compound	symmetry	method	remark	result
ZrPt	Cmcm, No. 63	r2SCAN meta-GGA	has imaginary modes	largest imaginary phonon frequency -19 1/cm; upper limit of the phonon spectrum 224 1/cm
HfGe(BO<sub>3</sub>)<sub>2</sub>	R-3, No. 148	r2SCAN meta-GGA	has imaginary modes	largest imaginary phonon frequency -128 1/cm; upper limit of the phonon spectrum 1364 1/cm; frequency of the highest longitudinal optical (LO) mode at the Γ point 1364 1/cm
CaAg2SiF8	P2/m	r2SCAN meta-GGA	has imaginary modes	largest imaginary phonon frequency -95 1/cm; upper limit of the phonon spectrum 828 1/cm; frequency of the highest longitudinal optical (LO) mode at the Γ point 828 1/cm
Ca4Bi2S	I4/mmm	r2SCAN+rVV10	has imaginary modes	largest imaginary phonon frequency -43 1/cm; upper limit of the phonon spectrum 433 1/cm; frequency of the highest longitudinal optical (LO) mode at the Γ point 433 1/cm
BaSrZnO<sub>3</sub>	Cmcm, No. 63	r2SCAN meta-GGA	has imaginary modes	largest imaginary phonon frequency -41 1/cm; upper limit of the phonon spectrum 537 1/cm; frequency of the highest longitudinal optical (LO) mode at the Γ point 537 1/cm
Ba4AgF10	R-3m	r2SCAN meta-GGA	has imaginary modes	largest imaginary phonon frequency -185 1/cm
lanthanum tantalate (LaTaO<sub>4</sub>)	Pbca, No. 61	r2SCAN meta-GGA	has imaginary modes	largest imaginary phonon frequency -89 1/cm; upper limit of the phonon spectrum 914 1/cm
Ba<sub>2</sub>TiSe<sub>4</sub>	I4/mmm, No. 139	r2SCAN+rVV10	has imaginary modes	largest imaginary phonon frequency -57 1/cm
K<sub>3</sub>SiF<sub>7</sub>	P4/mbm, No. 127	r2SCAN meta-GGA	has imaginary modes	largest imaginary phonon frequency -43 1/cm; upper limit of the phonon spectrum 805 1/cm; frequency of the highest longitudinal optical (LO) mode at the Γ point 800 1/cm
Ag<sub>3</sub>TeSe<sub>3</sub>Br	R3m, No. 160	r2SCAN+rVV10	has imaginary modes	largest imaginary phonon frequency -19 1/cm; upper limit of the phonon spectrum 238 1/cm
SrPtF<sub>6</sub>	P-31c, No. 163	r2SCAN meta-GGA	has imaginary modes	largest imaginary phonon frequency -14 1/cm; upper limit of the phonon spectrum 635 1/cm; frequency of the highest longitudinal optical (LO) mode at the Γ point 635 1/cm
CaNi(SO4)2	C2/m	r2SCAN+U	has imaginary modes	largest imaginary phonon frequency -64 1/cm; upper limit of the phonon spectrum 1276 1/cm; frequency of the highest longitudinal optical (LO) mode at the Γ point 1276 1/cm